| Compound | Symmetry | Case | Functional | Remark | Substitution energy [eV] |
|---|---|---|---|---|---|
| Cd3ZnTe4 | No. 215 | As substituting for Te (As_Te), sublattice concentration 1/16 | PW91 | doubtful: it includes the strain energy of another functional's geometry | 1.2 |